formula & symmetry & system & functional & remark & result \\
\hline
CdMg$_{2}$SSe$_{2}$ & Imm2 & - & PET-MAD-S 1.6+D3(BJ) (machine-learned potential) & - & atomic volume 25.4 A^3/atom \\
Al$_{2}$As$_{3}$Ga & I$\bar{4}$m2 & - & GFN1-xTB (tight binding) & - & atomic volume 22.4 A^3/atom \\
Sn3GeSe4 & Cm & at 1 GPa & r²SCAN & without LO-TO splitting & highest phonon wavenumber at q = 0 (without LO–TO splitting) 234 cm-1 \\
fct iron platinum & - & at 12 GPa & r²SCAN & - & relative volume variation -4.779 % \\
BeCd$_{2}$SeTe$_{3}$Zn & Amm2 & - & AM05+U & - & effective mass of electrons 0.11 mₑ \\
ScSbNi2O6 & R3 & -1.5% biaxial strain in the (11-20) plane, other dimensions held & r2SCANh & not the ground state & magnetic moment 0.40 Bohr magnetons per atom \\
Cd$_{3}$In$_{6}$O$_{12}$SrTe & R3m & - & GGA-PBEsol & - & formation energy from the elements -1.35 eV per atom \\
Cu$_{2}$P$_{2}$PbSr & P$\bar{3}$m1 & same cell size and shape as SrPbCu$_{2}$As$_{2}$ & BEEF-vdW & - & electronic density of states near the Fermi level (within about 0.2 eV) 0.149 states/eV per atom \\
Ba6SrCa2Zn3 & Cmm2 & +3% biaxial strain in the (001) plane & HSE & - & electronic density of states near the Fermi level (within about 0.4 eV) 1.036 states/eV per atom; average in-plane stress (tensile positive) 0.742 GPa \\
CrMo$_{3}$Ru$_{2}$ & R$\bar{3}$m & +2.4% (11$\bar{2}$0) biaxial strain & MACE-MPA-0 (machine-learned potential) & - & wavenumber of the lowest-lying optical phonon at the Brillouin zone centre (negative if imaginary) 66.17 cm-1 \\
Ga$_{2}$InSSeTe & Cm & - & rVV10 & - & B$_{0}$ 25 GPa \\
CGe13 & I-4m2 & - & GGA-PBEsol & - & elastic modulus C$_{33}$ 121.0 GPa; elastic modulus C$_{44}$ 59.20 GPa; Poisson's ratio (Voigt–Reuss–Hill average) 0.238; empirical-model Hv 7.130 GPa; polycrystalline longitudinal sound velocity 5.053 km/s; transverse sound velocity v$_{t}$ of the polycrystalline aggregate 2.962 km/s \\
AsIn$_{5}$NP$_{2}$Sb & Cm & - & BLYP & - & electronic density of states near the Fermi level (within about 0.4 eV) 0.081 states/eV per atom \\
PSb$_{3}$Si$_{4}$Ta$_{2}$V$_{2}$ & I4mm & - & r²SCAN & - & electronic density of states near the Fermi level (within about 0.4 eV) 0.255 states/eV per atom; highest zone-center phonon frequency of the computed cell 448.9 cm-1; energy relative to the composition-weighted average of TaVSi$_{2}$Sb$_{2}$ and TaVSi$_{2}$P$_{2}$ in their P4mm forms 66.79 meV per atom \\
Al$_{3}$Cu$_{4}$Mo & P4/mmm & same cell size and shape as MoRu$_{4}$Al$_{3}$ & SevenNet-0 (machine-learned potential) & without LO-TO splitting & highest phonon wavenumber at q = 0 (without LO–TO splitting) 277 cm-1 \\
AgAs$_{2}$Ga$_{3}$S$_{2}$ & P$\bar{4}$m2 & - & GGA-PBEsol & - & atomic volume 21.9 A^3/atom \\